First-principles data

At the PW91 level, tantalum at the tungsten position (TaW) in hP12-WB2 [P63/mmc] (dopant: Ta, 25%) (remark: doubtful: the average over energy may be far from the value at the Fermi level itself, and can even change the other way) shows a density of states within about 0.4 eV of the Fermi level of 0.267 states/eV per atom.
At the revTPSS level, the neutral aluminum vacancy (VAl) (next to 8 Al and 4 Ti) in Ti2WMoAl12 [I4/mmm] (calculated in a cell of 32 atoms) shows a density of states within about 0.4 eV of the Fermi level of 0.376 states/eV per atom.
According to DFT-PBE, the neutral lithium vacancy (VLi) (14-fold site) in Li4Cd2PbSn [R-3m] (calculated in a cell of 32 atoms) (remark: doubtful) has a density of states within about 0.4 eV of the Fermi level of 0.324 states/eV per atom.
According to DFT-r2SCAN, a neutral tungsten antisite on the niobium site (WNb) in NbWTe4 [P-6m2] (calculated in a cell of 24 atoms) (remark: doubtful) has a density of states within about 0.4 eV of the Fermi level of 0.307 states/eV per atom.
According to DFT-PBE, CoRuSi4 [Pmmn] has a density of states within about 0.4 eV of the Fermi level of 0.298 states/eV per atom.
At the PBE+D3(BJ) level, bismuth at the sulfur position (BiS) (site 1 of 4) in W3ZrS8 [P-6m2] (1-in-24 replacement) shows a density of states within about 0.4 eV of the Fermi level of 0.268 states/eV per atom.
According to DFT-PBE, TaNbN2 [C2] has a density of states within about 0.4 eV of the Fermi level of 0.130 states/eV per atom.
At the revPBE level, PtGe2 [Pnnm] shows a density of states within about 0.4 eV of the Fermi level of 0.359 states/eV per atom.
According to DFT (LDA), nitrogen at the carbon position (NC) in HfTaC2 [R-3m] (dopant: N, 25%) has a density of states within about 0.4 eV of the Fermi level of 0.291 states/eV per atom.
According to SCAN, rock-salt YS has a density of states within about 0.4 eV of the Fermi level of 0.423 states/eV per atom.
At the DFT-PBE level, HfZrN2 [P-1] shows a density of states within about 0.4 eV of the Fermi level of 0.326 states/eV per atom.
At the DFT-r2SCAN level, Si substituting for W in HfWO4 [Cmmm] (1 in 4) shows a density of states within about 0.4 eV of the Fermi level of 0.407 states/eV per atom.
At the DFT-r2SCAN level, hafnium at the zirconium position (HfZr) in Sr2Zr2Ir4Ga [C2/m] (dopant: Hf, 25%) shows a density of states within about 0.4 eV of the Fermi level of 0.566 states/eV per atom.
According to DFT-r2SCAN, the neutral molybdenum vacancy (VMo) in WMoN2 [P3m1] (calculated in a cell of 36 atoms) has a density of states within about 0.4 eV of the Fermi level of 0.491 states/eV per atom.
At the DFT-PBEsol level, CeZrNi4 [F-43m] shows a density of states within about 0.4 eV of the Fermi level of 1.377 states/eV per atom.
At the optB88-vdW level, Hf3Zr2N5 [C2/m] shows a density of states within about 0.4 eV of the Fermi level of 0.310 states/eV per atom.